DFT results

Q: What does r2SCAN with HSE06 band edges give for CoTi/SiO₂ (remark: a learned potential made the glass; doubtful)?
A: The p-SBH is 5.502 eV.

Q: What does HSE06+SOC give for GaAs0.4375P0.5625/In0.375Al0.625P on GaP(001)?
A: The conduction band lineup (In₀.₃₇₅Al₀.₆₂₅P measured from GaAs₀.₄₃₇₅P₀.₅₆₂₅) is -0.444 eV, the valence band lineup (GaAs₀.₄₃₇₅P₀.₅₆₂₅ measured from In₀.₃₇₅Al₀.₆₂₅P) is 0.538 eV, the theoretical Eg(GaAs₀.₄₃₇₅P₀.₅₆₂₅) is 1.851 eV and the theoretical Eg(In₀.₃₇₅Al₀.₆₂₅P) is 1.945 eV.